Simulation summary

Calculations on Ta₃NbW in C2/m, No. 12 with r²SCAN yield an average volume of tantalum atoms by Bader partitioning of 17.0 Å^3, an average volume of niobium atoms by Bader partitioning of 16.4 Å^3 and an average volume of tungsten atoms by Bader partitioning of 20.2 Å^3.

With r²SCAN, we obtain for LaBiRu₂O₇ in Imma, No. 74 an average volume of lanthanum atoms by Bader partitioning of 17.4 Å^3, an average volume of bismuth atoms by Bader partitioning of 16.8 Å^3, an average volume of ruthenium atoms by Bader partitioning of 11.2 Å^3 and an average volume of oxygen atoms by Bader partitioning of 12.1 Å^3.

Calculations on TaNi₂Ir in Cmcm, No. 63 with r²SCAN yield an average volume of tantalum atoms by Bader partitioning of 12.0 Å^3, an average volume of nickel atoms by Bader partitioning of 11.2 Å^3 and an average volume of iridium atoms by Bader partitioning of 17.7 Å^3.

Calculations on Sr₂Pt₆BP in R3̄m, No. 166 with r²SCAN yield an average volume of strontium atoms by Bader partitioning of 16.8 Å^3, an average volume of platinum atoms by Bader partitioning of 20.8 Å^3, an average volume of boron atoms by Bader partitioning of 6.0 Å^3 and an average volume of phosphorus atoms by Bader partitioning of 14.2 Å^3.

Calculations on Ba₂CuScO₄ in P4/mmm, No. 123 with r²SCAN yield an average volume of barium atoms by Bader partitioning of 24.8 Å^3, an average volume of copper atoms by Bader partitioning of 22.5 Å^3, an average volume of scandium atoms by Bader partitioning of 8.1 Å^3 and an average volume of oxygen atoms by Bader partitioning of 13.9 Å^3.

With r²SCAN, we obtain for MnTiS3 in R-3 an average volume of manganese atoms by Bader partitioning of 10.9 Å^3, an average volume of titanium atoms by Bader partitioning of 9.0 Å^3 and an average volume of sulfur atoms by Bader partitioning of 24.2 Å^3.

Calculations on YSc₂Mg in I4/mmm, No. 139 with r²SCAN yield an average volume of yttrium atoms by Bader partitioning of 24.5 Å^3, an average volume of scandium atoms by Bader partitioning of 23.9 Å^3 and an average volume of magnesium atoms by Bader partitioning of 29.2 Å^3.

Calculations on Au₂HfGa in I4/mmm, No. 139 with r²SCAN yield an average volume of gold atoms by Bader partitioning of 21.4 Å^3, an average volume of hafnium atoms by Bader partitioning of 13.3 Å^3 and an average volume of gallium atoms by Bader partitioning of 15.2 Å^3.

Calculations on Ca₂MnCu₃Ge₄ in P4̄m2, No. 115 with r²SCAN yield an average volume of calcium atoms by Bader partitioning of 13.6 Å^3, an average volume of manganese atoms by Bader partitioning of 14.2 Å^3, an average volume of copper atoms by Bader partitioning of 16.0 Å^3 and an average volume of germanium atoms by Bader partitioning of 21.7 Å^3.

Calculations on Cs₅Cr₂S₆ in P1, No. 1 with r²SCAN+rVV10 yield an average volume of cesium atoms by Bader partitioning of 38.1 Å^3, an average volume of chromium atoms by Bader partitioning of 11.5 Å^3 and an average volume of sulfur atoms by Bader partitioning of 36.3 Å^3.

Calculations on SrBiCuS₃ in P2₁/m, No. 11 with r²SCAN yield an average volume of strontium atoms by Bader partitioning of 18.9 Å^3, an average volume of bismuth atoms by Bader partitioning of 21.3 Å^3, an average volume of copper atoms by Bader partitioning of 13.0 Å^3 and an average volume of sulfur atoms by Bader partitioning of 29.1 Å^3.

With r²SCAN, we obtain for HfZrTa₂Sn₂ in I4mm, No. 107 an average volume of hafnium atoms by Bader partitioning of 16.9 Å^3, an average volume of zirconium atoms by Bader partitioning of 16.5 Å^3, an average volume of tantalum atoms by Bader partitioning of 18.8 Å^3 and an average volume of tin atoms by Bader partitioning of 27.4 Å^3.

With r²SCAN, we obtain for MgNi5Zn4 in P4/mmm an average volume of magnesium atoms by Bader partitioning of 5.4 Å^3, an average volume of nickel atoms by Bader partitioning of 13.9 Å^3 and an average volume of zinc atoms by Bader partitioning of 11.2 Å^3.

Calculations on Ra₃MnTa₂O₉ in P3̄m1, No. 164 with r²SCAN+U yield an average volume of radium atoms by Bader partitioning of 24.1 Å^3, an average volume of manganese atoms by Bader partitioning of 10.0 Å^3, an average volume of tantalum atoms by Bader partitioning of 9.1 Å^3 and an average volume of oxygen atoms by Bader partitioning of 13.2 Å^3.

With r²SCAN+rVV10, we obtain for Y₆CoCl₁₀ in P1̄, No. 2 an average volume of yttrium atoms by Bader partitioning of 15.8 Å^3, an average volume of cobalt atoms by Bader partitioning of 29.9 Å^3 and an average volume of chlorine atoms by Bader partitioning of 32.4 Å^3.

Calculations on BaCr₂Nb₂O₁₁ in C2, No. 5 with r²SCAN+U yield an average volume of barium atoms by Bader partitioning of 24.4 Å^3, an average volume of chromium atoms by Bader partitioning of 7.8 Å^3, an average volume of niobium atoms by Bader partitioning of 9.2 Å^3 and an average volume of oxygen atoms by Bader partitioning of 16.5 Å^3.

With r²SCAN, we obtain for FeRh8Pt2 in C2/m an average volume of iron atoms by Bader partitioning of 9.8 Å^3, an average volume of rhodium atoms by Bader partitioning of 14.0 Å^3 and an average volume of platinum atoms by Bader partitioning of 15.7 Å^3.

Calculations on La2CuIrO6 in P21/m with r²SCAN+U yield an average volume of lanthanum atoms by Bader partitioning of 17.5 Å^3, an average volume of copper atoms by Bader partitioning of 8.6 Å^3, an average volume of iridium atoms by Bader partitioning of 12.4 Å^3 and an average volume of oxygen atoms by Bader partitioning of 11.5 Å^3.

Calculations on Mg2Rh5SnP2 in P4/mbm with r²SCAN yield an average volume of magnesium atoms by Bader partitioning of 5.7 Å^3, an average volume of rhodium atoms by Bader partitioning of 18.9 Å^3, an average volume of tin atoms by Bader partitioning of 17.5 Å^3 and an average volume of phosphorus atoms by Bader partitioning of 13.7 Å^3.

With r²SCAN+rVV10, we obtain for Nb₃VSe₈ in R3̄m, No. 166 an average volume of niobium atoms by Bader partitioning of 13.2 Å^3, an average volume of vanadium atoms by Bader partitioning of 10.3 Å^3 and an average volume of selenium atoms by Bader partitioning of 27.4 Å^3.

Calculations on Sr5Sn2Bi6 in Pbam with r²SCAN+rVV10 yield an average volume of strontium atoms by Bader partitioning of 21.6 Å^3, an average volume of tin atoms by Bader partitioning of 32.3 Å^3 and an average volume of bismuth atoms by Bader partitioning of 49.4 Å^3.

Calculations on La₂Pd₂Si in C2/c, No. 15 with r²SCAN yield an average volume of lanthanum atoms by Bader partitioning of 22.0 Å^3, an average volume of palladium atoms by Bader partitioning of 21.9 Å^3 and an average volume of silicon atoms by Bader partitioning of 23.3 Å^3.

With r²SCAN, we obtain for CaYGa₂ in Amm2, No. 38 an average volume of calcium atoms by Bader partitioning of 15.1 Å^3, an average volume of yttrium atoms by Bader partitioning of 19.2 Å^3 and an average volume of gallium atoms by Bader partitioning of 32.6 Å^3.

Calculations on Ag3Bi3NpS8 in R-3m with r²SCAN yield an average volume of silver atoms by Bader partitioning of 18.9 Å^3, an average volume of bismuth atoms by Bader partitioning of 21.9 Å^3, an average volume of neptunium atoms by Bader partitioning of 18.9 Å^3 and an average volume of sulfur atoms by Bader partitioning of 26.2 Å^3.

With r²SCAN, we obtain for SrMgRu₂Ge₂ in P4mm, No. 99 an average volume of strontium atoms by Bader partitioning of 19.7 Å^3, an average volume of magnesium atoms by Bader partitioning of 9.3 Å^3, an average volume of ruthenium atoms by Bader partitioning of 20.7 Å^3 and an average volume of germanium atoms by Bader partitioning of 25.9 Å^3.

With r²SCAN, we obtain for MoPd7 in I4/mmm an average volume of molybdenum atoms by Bader partitioning of 13.2 Å^3 and an average volume of palladium atoms by Bader partitioning of 15.2 Å^3.

With r²SCAN+rVV10, we obtain for Y3ZrSb4 in Cmmm an average volume of yttrium atoms by Bader partitioning of 16.6 Å^3, an average volume of zirconium atoms by Bader partitioning of 16.9 Å^3 and an average volume of antimony atoms by Bader partitioning of 39.5 Å^3.

Calculations on Rb₂KTlCl₆ in P2₁/c, No. 14 with r²SCAN+rVV10 yield an average volume of rubidium atoms by Bader partitioning of 28.7 Å^3, an average volume of potassium atoms by Bader partitioning of 20.3 Å^3, an average volume of thallium atoms by Bader partitioning of 17.4 Å^3 and an average volume of chlorine atoms by Bader partitioning of 35.3 Å^3.

Calculations on RbInUCl₆ in P3̄1c, No. 163 with r²SCAN+U yield an average volume of rubidium atoms by Bader partitioning of 29.8 Å^3, an average volume of indium atoms by Bader partitioning of 32.4 Å^3, an average volume of uranium atoms by Bader partitioning of 19.1 Å^3 and an average volume of chlorine atoms by Bader partitioning of 36.6 Å^3.

With r²SCAN, we obtain for BaRhAl₄ in Pmma, No. 51 an average volume of barium atoms by Bader partitioning of 28.3 Å^3, an average volume of rhodium atoms by Bader partitioning of 37.5 Å^3 and an average volume of aluminum atoms by Bader partitioning of 15.9 Å^3.

Calculations on CoPt₂O₆ in P3̄1m, No. 162 with r²SCAN+U yield an average volume of cobalt atoms by Bader partitioning of 8.9 Å^3, an average volume of platinum atoms by Bader partitioning of 11.9 Å^3 and an average volume of oxygen atoms by Bader partitioning of 10.6 Å^3.

Calculations on C₈H₁₂NO₅PS₂ in P2₁/m, No. 11 with r²SCAN+rVV10 yield an average volume of carbon atoms by Bader partitioning of 10.1 Å^3, an average volume of hydrogen atoms by Bader partitioning of 5.8 Å^3, an average volume of phosphorus atoms by Bader partitioning of 4.5 Å^3, an average volume of oxygen atoms by Bader partitioning of 15.5 Å^3, an average volume of nitrogen atoms by Bader partitioning of 17.3 Å^3 and an average volume of sulfur atoms by Bader partitioning of 20.5 Å^3.